4H-SnSe₂ (-4.5% biaxial strain parallel to (0001), zero out-of-plane strain) was studied in PBE+D3(BJ), where its energy relative to the unstrained structure equals 47.98 meV atom⁻¹ and its average in-plane stress (tensile positive) equals -7.380 GPa.

Within r2SCAN, InBSb₂ in P-4m2, #115 (uniaxial [001] strain of -1.5%) is found to have an energy relative to the unstrained structure of 1.589 meV atom⁻¹ and an applied uniaxial stress (σ > 0 for tension) of -1.278 GPa.

BaSrTi₂O₆ in Fm-3m, #225 (uniaxial strain ∥ [110]: +1%, transverse dimensions constant) was studied in PBE, where its energy relative to the unstrained structure equals 1.145 meV atom⁻¹ and its applied uniaxial stress (σ > 0 for tension) equals 3.034 GPa.

SnHf5N8 in R-3m (-2% biaxial strain in the (0001) plane) was studied in MACE-MPA-0 (machine-learned potential), where its energy relative to the unstrained structure equals 11.45 meV atom⁻¹ and its average in-plane stress (tensile positive) equals -7.072 GPa.

Within PET-MAD-S 1.6 (machine-learned potential), WMoN2 in P3m1 (+5.4% shear strain between [11-20] and [1-100]) is found to have an energy relative to the unstrained structure of 12.92 meV atom⁻¹ and a σ_shear of 7.994 GPa.

InBAs₂ in P-4m2, #115 (+4.5% biaxial strain parallel to (001), zero out-of-plane strain) was studied in PET-OMAD-S (machine-learned potential), where its energy relative to the unstrained structure equals 37.11 meV atom⁻¹ and its average in-plane stress (tensile positive) equals 6.173 GPa.

Within MACE-MPA-0 (machine-learned potential), ZnBi₂O₆ in Pmn2₁, #31 (uniaxial strain ∥ [010]: +2.4%, transverse dimensions constant) (remark: doubtful) is found to have an energy relative to the unstrained structure of 0.508 meV atom⁻¹ and an applied uniaxial stress (σ > 0 for tension) of -0.469 GPa.

Within MACE-MPA-0 (machine-learned potential), NbNiAl₂ in I-4m2, #119 (uniaxial [100] strain of -1%) is found to have an energy relative to the unstrained structure of 0.046 meV atom⁻¹ and an applied uniaxial stress (σ > 0 for tension) of -0.101 GPa.

Hg4SeTe3 in R3m (-1.5% biaxial strain in the (0001) plane) was studied in MACE-MPA-0 (machine-learned potential), where its energy relative to the unstrained structure equals 3.680 meV atom⁻¹ and its average in-plane stress (tensile positive) equals -1.115 GPa.

Ge2SbAlSe5 in P3m1 (+1.6% biaxial strain in the (0001) plane) was studied in rev-vdW-DF2, where its energy relative to the unstrained structure equals 3.804 meV atom⁻¹ and its average in-plane stress (tensile positive) equals 1.628 GPa.

KNaH₂S₂ in Pm, #6 (biaxially strained by -0.5% in the (001) plane) was studied in r2SCAN, where its energy relative to the unstrained structure equals 0.111 meV atom⁻¹ and its average in-plane stress (tensile positive) equals -0.182 GPa.

Within GFN1-xTB (tight binding), Sn₅SiGe₆ in P31m, #157 (biaxially strained by +2% in the (0001) plane) is found to have an energy relative to the unstrained structure of 7.989 meV atom⁻¹ and an average in-plane stress (tensile positive) of 2.338 GPa.

MnFe₅ in P-3m1, #164 (biaxially strained by +0.75% in the (0001) plane) was studied in PBEsol (remark: doubtful), where its energy relative to the unstrained structure equals 1.761 meV atom⁻¹.

Within PET-OMat-S (machine-learned potential), L21 TiFe₂Sn (biaxially strained by -1.6% in the (001) plane) is found to have an energy relative to the unstrained structure of 7.671 meV atom⁻¹ and an average in-plane stress (tensile positive) of -5.656 GPa.

NbSiC₂ in Pm, #6 (biaxially strained by +3.6% in the (001) plane) was studied in PBEsol, where its energy relative to the unstrained structure equals 25.29 meV atom⁻¹ and its average in-plane stress (tensile positive) equals 9.448 GPa.

ReO3-type WO₃ (biaxially strained by -0.8% in the (110) plane) was studied in PBE+rVV10L, where its energy relative to the unstrained structure equals 2.698 meV atom⁻¹ and its average in-plane stress (tensile positive) equals -3.584 GPa.